Calculations on the (101) surface of CuHfP2 (space group P4/nmm) (9.9 Å film) with WC yield a surface energy per unit area of 1.56 J m-2. With MACE-MPA-0 (machine-learned potential), we obtain for a (110) slab of ScCoCuIn (space group F-43m) (thickness t = 4.4 Å) a surface energy per unit area of 1.10 J m-2. With PBEsol, we obtain for the (11-20) surface of CaLa2P (space group R-3m) (8.0 Å film) a surface energy per unit area of 0.84 J m-2. Calculations on a (010) slab of Co3NiCu3 (space group Imm2) (thickness t = 8.7 Å) with r²SCAN yield a surface energy per unit area of 2.15 J m-2. Calculations on a (100) slab of Mg2Au3Ag3 (space group Immm) (thickness t = 9.6 Å) with HSE06 (remark: doubtful: it includes the strain energy of another functional's geometry) yield a surface energy per unit area of 0.78 J m-2. With HSE12s, we obtain for a (110) slab of Y2RuCo (space group Fm-3m) (thickness t = 7.1 Å) (remark: doubtful: it includes the strain energy of another functional's geometry) a surface energy per unit area of 0.32 J m-2. With r²SCAN, we obtain for a (001) slab of LaVO4 (space group I4_1/a) (thickness t = 14.8 Å) a surface energy per unit area of 0.73 J m-2. Calculations on the (110) surface of HgZnTe2 (space group I-42d) (13.4 Å film) with PBEsol yield a surface energy per unit area of 0.25 J m-2. Calculations on a (110) slab of LaTa2Fe3 (space group P4/mmm) (thickness t = 4.3 Å) with AM05 (remark: doubtful: it includes the strain energy of another functional's geometry) yield a surface energy per unit area of 1.96 J m-2. Calculations on a (001) slab of marcasite-type NiSe2 (space group Pnnm) (thickness t = 7.3 Å) with HSE06 (remark: doubtful: it includes the strain energy of another functional's geometry) yield a surface energy per unit area of 0.33 J m-2. Calculations on the (10-10) surface of La4AsTe3 (space group R-3m) (3.8 Å film) with HSE06 (remark: doubtful: it includes the strain energy of another functional's geometry) yield a surface energy per unit area of 0.85 J m-2. With HSE06, we obtain for a (010) slab of Cd2OS (space group Cm) (thickness t = 5.8 Å) a surface energy per unit area of 0.51 J m-2. Calculations on a (110) slab of Co4PdAl5 (space group P4/mmm) (thickness t = 7.9 Å) with HISS (remark: doubtful: it includes the strain energy of another functional's geometry) yield a surface energy per unit area of 2.50 J m-2. Calculations on a (11-20) slab of Ta2CN (space group P-6m2) (thickness t = 5.9 Å) with PBEsol yield a surface energy per unit area of 3.14 J m-2. With LDA (VWN), we obtain for a (11-20) slab of NaLiTa2S4 (space group P-3m1) (thickness t = 8.3 Å) (remark: doubtful: it includes the strain energy of another functional's geometry) a surface energy per unit area of 1.75 J m-2. With PET-OMat-S (machine-learned potential), we obtain for a (100) slab of AgCuSb (space group P4/nmm) (thickness t = 12.5 Å) a surface energy per unit area of 0.64 J m-2.